Calculations on ordered Zr0.75Ti0.25Se0.5Te1.5 [P2/m] with mBEEF yield a density of states within about 0.4 eV of the Fermi energy of 0.290 states/eV per atom.